Computed values

| compound | symmetry | functional | result |
|---|---|---|---|
| Au₂F₈Sr | I422 | HSE | calculated Eg 4.38 eV |
| MoO₆Ra₂Sr | I4/m | r²SCAN | crystal density 7.45 g/cc; E_coh 5.56 eV/atom |